## La1 Ni2 Si1 [Pmmn, orthorhombic]
PET-OMat-S (machine-learned potential) results
lowest optical phonon at the zone centre (negative if imaginary): 71.13 cm⁻¹

## Ir2 Mo1 Ta1 [Pmmm, orthorhombic]
LDA results
density of states within about 0.2 eV of the Fermi level: 0.786 states/eV per atom
mean Fermi velocity: 5.190 10⁵ m/s